HSE06 hybrid DFT run on Pb2SmAl3O8 (Pn-3m) (remark: 4f levels left out) finished: calculated least direct gap = 4.38 eV
HSE06 hybrid DFT run on Ca₂CuRuO₆ (calcium copper ruthenium oxide) (P2₁/c) finished: calculated least direct gap = 1.29 eV